First-principles data

When the dissociation of adsorbed AlH3Cl into adsorbed AlH2Cl and H on Mo(110) is calculated with harmonic transition-state theory on rev-vdW-DF2 (remark: this method missed its lab check on barriers; the path may not begin at the reactant's pose; no saddle was found on the path), the log10 of the backward rate constant in site⁻¹ s⁻¹ at 300 °C and unit coverages is 7.2.
We ran harmonic transition-state theory on RPBE//rev-vdW-DF2 on the splitting of surface-bound H2O2 into 2 surface-bound OH fragments on iridium(111) with a pre-existing chlorine coverage of 7.8 atoms per nm² (1.03 nm² surface supercell) (remark: the layer rearranges into a higher form than its reference, and a lower one may exist; the saddle has no imaginary mode on a rigid slab; the search may have missed a lower arrangement of the layer; the saddle is mainly another motion than the bond's breaking) and found that its log10 of the backward rate constant in site⁻¹ s⁻¹ at 300 °C and unit coverages is -4.6.
When the reaction SiH3CH3* → SiH2CH3* + H* on Ni-terminated δ-Ni2Si(100) (axes b < a < c) precovered with 5.7 Cl per nm² (1.05 nm² surface supercell) is calculated with harmonic transition-state theory on optB88-vdW//rev-vdW-DF2 (remark: the same calculation in rev-vdW-DF2 missed its lab check on clean surfaces' barriers; the layer rearranges into a higher form than its reference, and a lower one may exist; the saddle is mainly another motion than the bond's breaking), the log10 of the backward rate constant in site⁻¹ s⁻¹ at 300 °C and unit coverages is 8.3.
When cleavage of Si2H6* into SiH3SiH2* + H* on a NbSi2(10-12) slab terminated by Si and pre-covered by 7.8 CH3O per nm² (1.53 nm² surface supercell) is calculated with harmonic transition-state theory on r2SCAN+rVV10//rev-vdW-DF2 (remark: the same calculation in rev-vdW-DF2 missed its lab check on clean surfaces' barriers; the surface itself rearranges; an adsorbed state may be short-lived; the barrier may be far too high, as the top wasn't joined to the reactant; no saddle, as the path falls straight to the products), the log10 of the backward rate constant in site⁻¹ s⁻¹ at 300 °C and unit coverages is 8.4.
When the reaction [CH3][N]1[Si]2[N]([CH3])[C]12[CH3]* → cyclo[C(CH3)(NCH3)N(CH3)Si]* on Ni/Si-terminated NiSi(010) (axes b < a < c) is calculated with harmonic transition-state theory on RPBE//rev-vdW-DF2 (remark: a bond is so stretched that an adsorbate may be little more than its pieces; further bonds break past the saddle), the log10 k_b(300 °C) in s⁻¹, backward reaction is 13.1.
We ran harmonic transition-state theory on optB88-vdW//rev-vdW-DF2 on Si2H6* → SiH3SiH2* + H* on Ru/Si-terminated CsCl-type RuSi(110) with 14.4 Si/nm² preadsorbed (0.97 nm² surface supercell) (remark: the same calculation in rev-vdW-DF2 missed its lab check on clean surfaces' barriers; the surface itself rearranges) and found that its log10 of the backward rate constant in site⁻¹ s⁻¹ at 300 °C and unit coverages is 1.7.
When the surface reaction Co(CH2CHCH2)(CO)2_ads → Co(CO)2_ads + CH2CHCH2_ads at the Al/Co-terminated (110) surface of CoAl is calculated with harmonic transition-state theory on rev-vdW-DF2 (remark: this method missed its lab check on barriers; a ligand is bound by another atom than usual; no saddle was found on the path), the log10 of the backward rate constant in site⁻¹ s⁻¹ at 300 °C and unit coverages is 5.1.